Calculated properties

| Compound | Space group | Case | Method | Remark | Result |
|---|---|---|---|---|---|
| Ga7AlAs8 | F-43m, cubic | Cd replacing Al, atomically ordered alloy, each species in equilibrium with its pure elemental phase | HSE06 | not checked against measurements | midgap formation energy 1.34 eV; stable charge state q at midgap EF -1 e; defect formation energy at the valence band maximum (q = 0) 1.96 eV; defect formation energy at the valence band maximum (q = -1) 2.09 eV |
| m-HfO2 | - | defect pair of Ba replacing Hf and Ba replacing Hf, charge -1, spin 1/2, about C1 symmetry, nucleus: Ba with 10 O at 2.32 to 3.31 Å, part of the defect, 2.45 Å from the atom with the most spin | r2SCAN on HSE06 geometries | this charge is never the stable one; the isotropic part lacks core polarization | isotropic ¹³⁷Ba hyperfine coupling a 66.1 MHz; anisotropic ¹³⁷Ba hyperfine parameter b (A∥ = a + 2b) 24.7 MHz |
| Mg diffusion along the Σ5 (001) twist grain boundary in fcc Cu | - | - | PBEsol | the same calculation in r2SCAN missed its lab check | E(substitutional Mg) − E(most stable Mg state there) 0.00 eV; relative stability of the Mg_Cu–V_Cu pair (energy above the most stable Mg state there) 0.23 eV; relative energy of the Mg interstitial or interstitialcy, referenced to the most stable Mg state there 0.58 eV |
| subsurface interstitial O under the Ni-terminated δ-Ni2Si(100) surface | - | axes b < a < c, 1.9 O atoms/nm², most stable site up to 2.15 Å deep | rev-vdW-DF2 | a whole plane shifted sideways, so it may depend on the slab's size | largest shift in a host atom's position 0.84 Å; strain energy in the host matrix 1.45 eV |
| breaking of the Al-O bond in a cluster model of Al2O3, AlCl2(H2O)-OAl(OH)2(H2O), on reaction with OH⁻ in the aqueous phase | - | 3 more waters included explicitly, 1 mol dm⁻³ etchant, proceeds by hydrolysis | B3LYP-D4/C-PCM | this method missed its lab check; the metal has fewer neighbors than in many solids, so may react far more easily than its film; the metal may hold too few waters; ωB97M-V's barriers on metals are below measured ones; forms with a further bridge, which can be much lower, were left out | rise in G at 25 °C evaluated between the same two points as the ωB97M-V barrier 15.3 kJ mol⁻¹ |
| anatase TiO2 (I41/amd) with H on 1.56% of the O sites (9.1×10²⁰ cm⁻³) | - | periodic array of neutral dopants, at the undoped r2SCAN lattice, no spin-orbit coupling | LAK on r2SCAN geometries | not checked against measurements | band velocity at the Fermi surface normalized to the undoped band's (corrected for the dopant array's band folding) 0.93; unfolded-band spectral weight at kF 96 %; hydrogen admixture in the band at the Fermi energy 0.0 %; contribution of the replaced host atom to the band at the Fermi surface before doping 0.0 % |
| Ni2Al3 | P-3m1, trigonal | free-standing [2-1-10] NW (diameter 0.66 nm), 10-atom Al6Ni4 repeat unit, axial transport at 300 K | RPBE on rescaled r2SCAN geometries | not checked against measurements | ballistic conductance Gb 4.11 G₀; ballistic Landauer conductance per cross-sectional area G/A 0.914 ×10¹⁵ S/m²; area-normalized ballistic conductance relative to bulk 1.59; fraction of bulk conductivity at the same constant scattering time 0.979 |
| amorphous GeS2 | - | one NH3 molecule | PBE0-D3(BJ) on r2SCAN+rVV10 geometries | not checked against measurements; a learned potential made the glass; in some cells one of the path's saddles is unconfirmed, so the barrier may be too low, or a lower path may be missing, or the barrier is only a lower bound for its path, or the top is approximate, as no saddle converged | energy barrier for permeation from the gas phase to the highest saddle point on the most favourable path through the glass, median across 5 simulation cells -0.08 eV; median percolation barrier for diffusion through 5 glass cells, each measured from its deepest site 1.17 eV |